Crystal & Space group & Theory & Saturation magnetization [T] \\
\hline
K2F3 & Imma & r2SCAN & 0.12 \\
potassium yttrium plutonium sulfide (K$_{2}$YPuS$_{4}$) & P2/m & r2SCAN+rVV10 & 0.28 \\
Co$_{2}$V$_{3}$W(PO$_{4}$)$_{6}$ & P1 & r2SCAN+U & 0.026 \\
V$_{4}$OF$_{11}$ & C2 & r2SCAN+U & 0.41 \\